First-principles data

[r2SCAN+rVV10] K₃InSb₂ (Ibam): ΔE(VB1–VB2) = 0.00 eV
[r2SCAN+rVV10] Cs₃CePm₃S₈ (R-3m): ΔE(VB1–VB2) = 0.00 eV
[r2SCAN meta-GGA] YAgZrS₄ (Imma): ΔE(VB1–VB2) = 0.08 eV
[r2SCAN+rVV10] CdPtCl₆ (P-31c): ΔE(VB1–VB2) = 0.00 eV
[r2SCAN meta-GGA] KPbRhO₄ (Imma): ΔE(VB1–VB2) = 0.00 eV
[r2SCAN+rVV10] Ag₂MgBr₄ (I-42m): ΔE(VB1–VB2) = 0.00 eV
[r2SCAN meta-GGA] MgCd₂As₂ (P-3m1): ΔE(VB1–VB2) = 0.00 eV
[r2SCAN+rVV10] Rb3Tm2BiTe6 (C2/m): ΔE(VB1–VB2) = 0.00 eV